{"formula": "Ca4Ir", "sg": "Pm-3m", "case": "neutral Ca vacancy (2-fold site), 40-atom cell, Ca-rich", "xc": "r2SCAN+SOC", "remark": "doubtful", "E_form [eV]": -0.11}
{"formula": "CoSb2O3Br2", "sg": "P-1, triclinic", "case": "free-standing 2D crystal, 1 ML", "xc": "rVV10", "remark": "not the ground state", "magnetic moment [μB per atom]": 0.38}
{"formula": "In6P2As3Sb", "sg": "P2/m, monoclinic", "xc": "LDA", "remark": "doubtful: it includes the strain energy of another functional's geometry", "formation enthalpy [eV atom⁻¹]": -0.03}
{"formula": "LiBeAs", "sg": "P63mc, hexagonal", "case": "(11-20) slab, 3.8 Å thick", "xc": "PBEsol", "computed band gap [eV]": 1.04}
{"formula": "Ti3Ir2CoIn2Al", "sg": "Amm2, orthorhombic", "xc": "MACE-MPA-0 (machine-learned potential)", "volume [Å³/atom]": 16.0}
{"formula": "La5ZnPb3", "sg": "P63/mcm, hexagonal", "xc": "HISS", "computed band gap [eV]": 0.00}
{"formula": "La2Pd2Pt4Ga", "sg": "C2, monoclinic", "xc": "r2SCAN", "density [g cm⁻³]": 12.94, "nearest-neighbor distance averaged over all atoms [angstrom]": 2.639, "unit-cell edge length a [angstrom]": 9.845, "b-axis lattice constant [angstrom]": 5.737, "c-axis lattice parameter [angstrom]": 6.277, "angle between the a and c axes of the conventional cell [°]": 103.9}
{"formula": "HfCrP", "sg": "Pnma, orthorhombic", "xc": "PBEsol", "unit-cell edge length a [angstrom]": 6.301, "b-axis lattice constant [angstrom]": 3.578, "c-axis lattice parameter [angstrom]": 7.463, "density [g cm⁻³]": 10.32, "nearest-neighbor distance averaged over all atoms [angstrom]": 2.445, "minimum interatomic distance [angstrom]": 2.361}
{"formula": "Ga3AlSe4", "sg": "P63mc", "case": "neutral Se vacancy (site 3 of 4), 48-atom cell", "xc": "r2SCAN+D3(BJ)", "computed largest E_g near the Fermi energy [eV]": 0.597, "computed occupied-unoccupied gap [eV]": 0.597}
{"formula": "Hf3Rh2In3", "sg": "P31m, trigonal", "case": "Ga_{In} defect, 1 of 18 replaced", "xc": "r2SCAN+SOC", "remark": "doubtful: it includes the strain energy of another functional's geometry", "substitution energy E_sub [eV]": -0.11}
{"formula": "Ga2AlAs3", "sg": "F222, orthorhombic", "xc": "PBEsol", "unit-cell edge length a [angstrom]": 2.859, "b-axis lattice constant [angstrom]": 7.142, "c-axis lattice parameter [angstrom]": 21.49, "density [g cm⁻³]": 5.921, "nearest-neighbor distance averaged over all atoms [angstrom]": 2.605, "average distance from As to its 6 nearest neighbors [angstrom]": 2.705}
{"formula": "PtAu", "sg": "Cmmm", "xc": "vdW-DF3-opt1", "remark": "doubtful: it includes the strain energy of another functional's geometry", "formation enthalpy [eV atom⁻¹]": 0.04}
{"formula": "BaSrZnAs2", "sg": "Cmc21, orthorhombic", "case": "neutral Sr_{Ba} defect, 30 atoms/cell", "xc": "r2SCAN", "computed largest E_g near the Fermi energy [eV]": 0.797, "computed occupied-unoccupied gap [eV]": 0.797}
{"formula": "Mg2HfTi3O10", "sg": "Cm, monoclinic", "case": "neutral Va_{Ti} defect (site 3 of 3), 48 atoms/cell", "xc": "HSE06", "computed largest E_g near the Fermi energy [eV]": 2.272, "computed occupied-unoccupied gap [eV]": 2.272, "total spin moment m_s of the cell [μB]": 0.000, "maximum local spin moment [μB]": 0.784}
{"formula": "BaAgSi", "sg": "P213, cubic", "case": "Ca_{Ba} defect, 1 of 8 replaced", "xc": "OFR2", "N(E) within ~0.4 eV of E_F [states/eV per atom]": 0.510}
{"formula": "Fe2Hf3Si4", "sg": "C2/m, monoclinic", "xc": "HISS", "N(E) within ~0.4 eV of E_F [states/eV per atom]": 0.268}